Simulation summary

Ga3In2N3As2 (Cm) was studied in vdW-DF2 (remark: doubtful: it includes the strain energy of another functional's geometry), where its formation energy from the elements equals 0.08 eV/atom.
A neutral vacant boron site (Va_B) in Be3Sr3NaB3O9F4 (R3m) (46-atom host supercell, chemical potentials taken from the elemental phases) was studied in SevenNet-l3i5 (machine-learned potential), where its defect formation enthalpy ΔHf equals 9.53 eV.
Within r2SCAN+SOC, magnesium replacing aluminum (Mg_Al) in MoSi2-type AlAu2 (I4/mmm) (1 out of 9) is found to have a mean density of states in a window of roughly ±0.4 eV centred on EF of 0.233 states/eV per atom.
A neutral vacant palladium site (Va_Pd) in Sn2AgPdLa (P4/nmm) (supercell size: 30 atoms) was studied in r²SCAN, where its mean density of states in a window of roughly ±0.4 eV centred on EF equals 0.426 states/eV per atom.
Within mBEEF, a neutral vacant vanadium site (Va_V) in WV4Zr (F-43m) (supercell size: 24 atoms) is found to have a mean density of states in a window of roughly ±0.4 eV centred on EF of 1.165 states/eV per atom.
Ni2PtCo3 (I41/amd) was studied in GGA-PBEsol, where its lowest Γ-point phonon frequency excluding acoustic modes (imaginary reported as negative) equals 90.13 1/cm.
The (11-20) surface of TaW4Mo (P-3m1) (11.2 Å film) was studied in EAM (force field), where its E_surf equals 2.40 J/m².
Within r2SCAN+rVV10, Br substituting for Si in β-MoSi2 (P6222) (1 in 18) is found to have a substitution energy of 5.30 eV.
Hafnium replacing niobium (Hf_Nb) (next to 7 Mo and 1 Nb) in Mo7Nb9 (Pm-3m) (1 out of 18) was studied in r²SCAN, where its mean density of states in a window of roughly ±0.4 eV centred on EF equals 0.828 states/eV per atom.
Within r²SCAN, arsenic replacing germanium (As_Ge) in Mg6SrGe2 (P4/mmm) (1 out of 8) is found to have a substitution energy of -0.77 eV.
Cu5Mo (R-3c) was studied in r²SCAN, where its mean density of states in a window of roughly ±0.4 eV centred on EF equals 0.738 states/eV per atom.
A (110)-oriented film of RhMnTe (slab thickness of about 11 Å, surface indexed in the ordered cell) was studied in HSE06, where its electron work function equals 4.52 eV.
Within r2SCAN+D3(BJ), P substituting for Sb in Bi3SbS2Te4 (Pm) (1 in 4) is found to have a substitution energy of 0.68 eV.
Within MACE-MPA-0 (machine-learned potential), arsenic replacing selenium (As_Se) in HgCd2S2Se (Imm2) (1 out of 5) is found to have a substitution energy of 1.09 eV.
Within LDA, iodine replacing tellurium (I_Te) in ordered In0.5Ga0.5S0.5Te0.5 (P-6m2) (1 out of 8) (remark: doubtful: it includes the strain energy of another functional's geometry) is found to have a substitution energy of -0.15 eV.
Within HSE06, nitrogen replacing selenium (N_Se) in Ta2Se (P4/nmm) (1 out of 8) is found to have a mean density of states in a window of roughly ±0.4 eV centred on EF of 0.382 states/eV per atom.
CuPt2Co (I4/mmm) was studied in PET-OMat-S (machine-learned potential), where its B0 equals 189 GPa.
Ga2HgHf (C2/m) was studied in MVS, where its mean density of states in a window of roughly ±0.4 eV centred on EF equals 0.298 states/eV per atom.
Bismuth replacing tellurium (Bi_Te) (site 1 of 3) in ordered PbSe0.375Te0.625 (P2/m) (1 out of 10) was studied in LDA, where its substitution energy equals 1.25 eV.
ordered In0.75Ga0.25N (I-42m) was studied in r²SCAN, where its GH equals 65.80 GPa, its E_VRH equals 172.3 GPa, its elastic stiffness constant C11 equals 200.3 GPa, its elastic stiffness constant C12 equals 126.2 GPa, its elastic stiffness constant C13 equals 126.9 GPa and its elastic stiffness constant C33 equals 196.3 GPa.
Within HSEsol, ordered SrTe1.5Se0.5 (P1) (remark: doubtful: it includes the strain energy of another functional's geometry) is found to have a mixing energy relative to SrSe2 and SrTe2 in the C2/c structure of 32.70 meV atom⁻¹.
Within GAM, a neutral vacant strontium site (Va_Sr) in Sn4Ni3PdSr2 (P-4m2) (supercell size: 30 atoms) is found to have a mean density of states in a window of roughly ±0.4 eV centred on EF of 0.630 states/eV per atom.
A neutral vacant tellurium site (Va_Te) in a sheet of ordered SnS1.5Te0.5 (36-atom host supercell, chemical potentials taken from the elemental phases) was studied in TM (remark: doubtful: it includes the strain energy of another functional's geometry), where its defect formation enthalpy ΔHf equals 1.53 eV.
a (100)-oriented B19 AuTi surface (slab thickness = 4.6 Å) was studied in HSE12s, where its calculated band gap Eg equals 0.00 eV.